First-principles data

1. Pnma GeSe(100) on I4/mmm La2O2Te(101): r2SCAN+rVV10 with HSE06 band edges barrier height for holes going from GeSe to La2O2Te -0.949 eV, barrier height for electrons going from La2O2Te to GeSe -2.23 eV
2. MgF2(100)/CaF2(110) heterointerface: r2SCAN+rVV10 with HSE06 band edges barrier height for holes going from MgF2 to CaF2 0.639 eV, barrier height for electrons going from CaF2 to MgF2 0.778 eV
3. Pm-3m PbTiO3(100) on Fm-3m SnF3(100): r2SCAN+rVV10 with HSE06 band edges barrier height for holes going from PbTiO3 to SnF3 -0.0481 eV, barrier height for electrons going from SnF3 to PbTiO3 -1.31 eV
4. P4mm PbTiO3(100) on F-43m TmNiSb(100): r2SCAN+rVV10 with HSE06 band edges (remark: 4f levels left out) barrier height for holes going from PbTiO3 to TmNiSb -2.50 eV, barrier height for electrons going from TmNiSb to PbTiO3 -0.0279 eV
5. SnO2(101)/ZnF2(101) heterointerface, lattice match 3: r2SCAN+rVV10 with HSE06 band edges barrier height for holes going from SnO2 to ZnF2 1.25 eV, barrier height for electrons going from ZnF2 to SnO2 -2.05 eV
6. P21/c HfO2(11-1) on Pa-3 RuTe2(100): r2SCAN+rVV10 with HSE06 band edges barrier height for holes going from HfO2 to RuTe2 -2.36 eV, barrier height for electrons going from RuTe2 to HfO2 2.61 eV
7. Fm-3m Li2Se(110) on F-43m CdS(110): r2SCAN+rVV10 with HSE06 band edges barrier height for holes going from Li2Se to CdS 0.223 eV, barrier height for electrons going from CdS to Li2Se 1.79 eV
8. Ge2ON2(100)/Ta3N5(001) heterointerface, lattice match 3: r2SCAN+rVV10 with HSE06 band edges barrier height for holes going from Ge2ON2 to Ta3N5 -0.428 eV, barrier height for electrons going from Ta3N5 to Ge2ON2 1.80 eV
9. SrS(100)/NbRuSb(110) heterointerface, lattice match 2: r2SCAN+rVV10 with HSE06 band edges barrier height for holes going from SrS to NbRuSb -1.94 eV, barrier height for electrons going from NbRuSb to SrS 0.481 eV
10. CaS(100)/CsICl2(11-20) heterointerface: r2SCAN+rVV10 with HSE06 band edges barrier height for holes going from CaS to CsICl2 1.42 eV, barrier height for electrons going from CsICl2 to CaS 1.61 eV
11. rhombohedral Al2O3(01-12)/CaMg2N2(10-11) heterointerface, lattice match 2: r2SCAN+rVV10 with HSE06 band edges barrier height for holes going from Al2O3 to CaMg2N2 -2.90 eV, barrier height for electrons going from CaMg2N2 to Al2O3 1.99 eV
12. MoO3(100)/LaSeF(10-10) heterointerface: r2SCAN+rVV10 with HSE06 band edges barrier height for holes going from MoO3 to LaSeF -2.44 eV, barrier height for electrons going from LaSeF to MoO3 -1.69 eV
13. Fm-3m KBr(100) on I4/mmm Ca4As2O(001): r2SCAN+rVV10 with HSE06 band edges barrier height for holes going from KBr to Ca4As2O -3.22 eV, barrier height for electrons going from Ca4As2O to KBr 0.433 eV
14. MgTe(10-10)/CsS(010) heterointerface: r2SCAN+rVV10 with HSE06 band edges barrier height for holes going from MgTe to CsS -0.116 eV, barrier height for electrons going from CsS to MgTe 0.294 eV
15. NaBr(110)/BaBiO3(10-1) heterointerface: r2SCAN+rVV10 with HSE06 band edges barrier height for holes going from NaBr to BaBiO3 -2.35 eV, barrier height for electrons going from BaBiO3 to NaBr 2.40 eV
16. FeP2(010)/CuInSe2(101) heterointerface: r2SCAN+rVV10 with HSE06 band edges barrier height for holes going from FeP2 to CuInSe2 -0.526 eV, barrier height for electrons going from CuInSe2 to FeP2 0.346 eV
17. Pr2O2S(0001)/trigonal Pr2O3(0001) heterointerface: r2SCAN+rVV10 with HSE06 band edges (remark: 4f levels left out) barrier height for holes going from Pr2O2S to Pr2O3 0.944 eV, barrier height for electrons going from Pr2O3 to Pr2O2S -0.376 eV
18. NaCl(100)/Bi2In4S9(101) heterointerface, lattice match 2: r2SCAN+rVV10 with HSE06 band edges barrier height for holes going from NaCl to Bi2In4S9 -1.84 eV, barrier height for electrons going from Bi2In4S9 to NaCl 2.54 eV
19. Si2CN4(100)/CuInTe2(110) heterointerface: r2SCAN+rVV10 with HSE06 band edges barrier height for holes going from Si2CN4 to CuInTe2 -2.19 eV, barrier height for electrons going from CuInTe2 to Si2CN4 2.74 eV
20. ZnF2(100)/MgSb2O6(001) heterointerface, lattice match 2: r2SCAN+rVV10 with HSE06 band edges barrier height for holes going from ZnF2 to MgSb2O6 -1.43 eV, barrier height for electrons going from MgSb2O6 to ZnF2 1.45 eV
21. CaO(100)/hexagonal CdS(10-10) heterointerface: r2SCAN+rVV10 with HSE06 band edges barrier height for holes going from CaO to CdS -1.10 eV, barrier height for electrons going from CdS to CaO 2.02 eV
22. InF3(01-12)/AgAlTe2(101) heterointerface: r2SCAN+rVV10 with HSE06 band edges barrier height for holes going from InF3 to AgAlTe2 -5.81 eV, barrier height for electrons going from AgAlTe2 to InF3 -1.33 eV
23. CdF2(110)/La3TaO7(001) heterointerface, lattice match 2: r2SCAN+rVV10 with HSE06 band edges barrier height for holes going from CdF2 to La3TaO7 -2.60 eV, barrier height for electrons going from La3TaO7 to CdF2 -2.31 eV
24. I4/mmm CaO2(001) on F-43m AgI(100): r2SCAN+rVV10 with HSE06 band edges barrier height for holes going from CaO2 to AgI -0.572 eV, barrier height for electrons going from AgI to CaO2 2.26 eV